DFT results

AgNi5Se (P4/mmm, No. 123)
functional: DFT-PBEsol
elastic constant C33: 222.4 GPa
elastic constant C44: 73.73 GPa
Poisson's ratio (Hill average): 0.363
longitudinal speed of sound in a polycrystal: 5.223 km/s
transverse speed of sound in a polycrystal: 2.422 km/s
elastic Debye temperature: 350.4 K

Al3GaLa2Rh4 (P-4m2, No. 115)
functional: DFT-PBEsol
elastic constant C33: 173.6 GPa
elastic constant C44: 23.42 GPa
Poisson's ratio (Hill average): 0.385
longitudinal speed of sound in a polycrystal: 4.661 km/s
transverse speed of sound in a polycrystal: 2.016 km/s
elastic Debye temperature: 256.6 K

ScRhSnAl4 (P4/mmm), on the lattice of ScRhGaAl4
functional: DFT-r2SCAN
elastic constant C33: 246.9 GPa
elastic constant C44: 54.75 GPa
Poisson's ratio (Hill average): 0.291
longitudinal speed of sound in a polycrystal: 6.502 km/s
transverse speed of sound in a polycrystal: 3.532 km/s
elastic Debye temperature: 458.5 K

S7Sb4Si (P-3m1, No. 164)
functional: r2SCAN+rVV10
elastic constant C33: 43.60 GPa
elastic constant C44: 19.54 GPa
Poisson's ratio (Hill average): 0.238

Ag2IrBr6 (R-3)
functional: r2SCAN+D3(BJ)
elastic constant C33: 24.25 GPa
elastic constant C44: 6.28 GPa
Poisson's ratio (Hill average): 0.339

Cr4Ga (I4/m, No. 87)
functional: DFT-r2SCAN
elastic constant C33: 411.7 GPa
elastic constant C44: 141.1 GPa
Poisson's ratio (Hill average): 0.272
longitudinal speed of sound in a polycrystal: 7.266 km/s
transverse speed of sound in a polycrystal: 4.068 km/s
elastic Debye temperature: 592.2 K

Sc2Co3Si (P63/mmc)
functional: DFT-r2SCAN
elastic constant C33: 290.1 GPa
elastic constant C44: 65.82 GPa
Poisson's ratio (Hill average): 0.279
longitudinal speed of sound in a polycrystal: 6.807 km/s
transverse speed of sound in a polycrystal: 3.766 km/s
elastic Debye temperature: 527.5 K

Re7V (P4/mmm, No. 123), using the VW7 cell parameters
functional: DFT-HSE06
elastic constant C33: 408.7 GPa
elastic constant C44: 164.6 GPa
Poisson's ratio (Hill average): 0.285
longitudinal speed of sound in a polycrystal: 5.023 km/s
transverse speed of sound in a polycrystal: 2.756 km/s
elastic Debye temperature: 367.0 K

Cr3La2Si (P6_3/mmc, No. 194)
functional: DFT-PBEsol
elastic constant C33: 162.2 GPa
elastic constant C44: 39.77 GPa
Poisson's ratio (Hill average): 0.228
longitudinal speed of sound in a polycrystal: 4.027 km/s
transverse speed of sound in a polycrystal: 2.390 km/s
elastic Debye temperature: 299.3 K

InS2Sc (P-3m1, No. 164)
functional: DFT-PBEsol
elastic constant C33: 112.1 GPa
elastic constant C44: 14.48 GPa
Poisson's ratio (Hill average): 0.310
longitudinal speed of sound in a polycrystal: 4.438 km/s
transverse speed of sound in a polycrystal: 2.329 km/s
elastic Debye temperature: 277.1 K

CuNb2Sb3 (P-4m2, No. 115)
functional: HSE12
elastic constant C33: 260.3 GPa
elastic constant C44: 92.42 GPa
Poisson's ratio (Hill average): 0.243
longitudinal speed of sound in a polycrystal: 5.349 km/s
transverse speed of sound in a polycrystal: 3.116 km/s
elastic Debye temperature: 382.5 K

Al4CuRh3 (P4/mmm, No. 123)
functional: DFT-PBEsol
elastic constant C33: 270.4 GPa
elastic constant C44: 118.2 GPa
Poisson's ratio (Hill average): 0.275
longitudinal speed of sound in a polycrystal: 6.496 km/s
transverse speed of sound in a polycrystal: 3.616 km/s
elastic Debye temperature: 509.0 K